* orthorhombic Co2BO3F (space group Pnma, No. 62): PBE+U lattice constant a 9.519 Å, lattice constant b 3.183 Å, lattice constant c 9.513 Å
* cubic Sr2HfZrO6 (space group Fm-3m, No. 225): DFT (r2SCAN) lattice constant a 8.256 Å, density 6.385 g/cm³, mean distance to the nearest neighbour 2.228 Å
* rhombohedral In5AsSb4 (space group R3m, No. 160): DFT (r2SCAN) (remark: doubtful: it includes the strain energy of another functional's geometry) formation energy -0.26 eV per atom
* FePt2Au (space group P4/mmm): MACE-MPA-0 (machine-learned potential) (remark: not the ground state) formation energy -0.05 eV per atom